With HSE06, we obtain for Ba2YAgO4 (space group P4/mmm) (at 5 GPa) a cell volume per atom of 19.0 Å^3/atom.

With r2SCAN, we obtain for tetragonal BaCaLa2S5 (space group I4/mcm, no. 140) a cell volume per atom of 26.7 Å^3/atom.

Calculations on tetragonal Li2MnSe4Sn (space group I-4, no. 82) with PET-OMat-S (machine-learned potential) yield a cell volume per atom of 26.1 Å^3/atom.

With HSE06, we obtain for Pd3Ge (space group P63/mmc) a cell volume per atom of 14.7 Å^3/atom.